Calculated properties

Nb-Ni compound NbNi2 in No. 71, +3.6% biaxial (001) strain at constant perpendicular cell length; r²SCAN; mean distance to the closest neighbouring atom: 2.606 Å; shortest center-to-vertex distance in the Ni coordination polyhedron: 2.606 Å; longest Ni bond length in the first coordination shell: 2.905 Å
MgCd4S2Se3 in No. 44, +3% biaxial (001) strain at constant perpendicular cell length; r²SCAN; mean distance to the closest neighbouring atom: 2.622 Å; shortest center-to-vertex distance in the Cd coordination polyhedron: 2.608 Å; longest Cd bond length in the first coordination shell: 2.698 Å
AlGa3N2P2 in No. 156, at the lattice parameters of AlGa3N2As2; r²SCAN; mean distance to the closest neighbouring atom: 2.119 Å; average nearest-neighbor distance at the 4-coordinate P site: 2.329 Å
aluminum tungsten oxide (Al2WO6) in No. 162, -3.6% biaxial (0001) strain at constant perpendicular cell length; r²SCAN; mean distance to the closest neighbouring atom: 1.845 Å; shortest center-to-vertex distance in the Al coordination polyhedron: 1.839 Å; longest Al bond length in the first coordination shell: 1.839 Å
silver gallium selenide (AgGaSe2) in No. 84, at the lattice parameters of AuGaSe2; r²SCAN; mean distance to the closest neighbouring atom: 2.457 Å
Ta-Ni compound TaNi5 in No. 216, +2.4% uniaxial deformation along [111], cell otherwise fixed; r²SCAN; mean distance to the closest neighbouring atom: 2.436 Å; shortest center-to-vertex distance in the Ta coordination polyhedron: 2.703 Å; longest Ta bond length in the first coordination shell: 2.899 Å
Al3PAs2 in No. 119, +1.6% biaxial (110) strain at constant perpendicular cell length; r²SCAN; mean distance to the closest neighbouring atom: 2.445 Å; shortest center-to-vertex distance in the Al coordination polyhedron: 2.418 Å; longest Al bond length in the first coordination shell: 2.473 Å
delafossite AgInO2, +1.6% biaxial (11-20) strain at constant perpendicular cell length; GGA-PBEsol; mean distance to the closest neighbouring atom: 2.120 Å; shortest center-to-vertex distance in the Ag coordination polyhedron: 2.094 Å; longest Ag bond length in the first coordination shell: 2.094 Å